DFT results

With r²SCAN + SOC, we obtain for monoclinic C$_{5}$H$_{3}$Cl$_{2}$HgI$_{2}$N (space group C2/c, #15) a band gap E$_{g}$ including spin-orbit coupling (r2SCAN) of 2.36 eV.

With r²SCAN+rVV10, we obtain for triclinic C$_{16}$H$_{28}$CoN$_{10}$O$_{10}$ (space group P-1, #2) an opposite-spin valence band edge below the VBM of 0.67 eV and an opposite-spin conduction band edge above the CBM of 0.82 eV.